Calculations on monoclinic Ag11CuV12F72 [C2/m] with r2SCAN yield an enthalpy of formation of -2.55 eV/atom.